Calculated properties

crystal  space group  system  theory  result
Al9CaSr2  No. 166  -  HISS  N(E) within ~0.4 eV of EF 0.324 states/eV per atom
Nb2FeO6  No. 12  (001) surface plane, 17.9 Å slab  r²SCAN+rVV10  CBM depth below vacuum 2.98 eV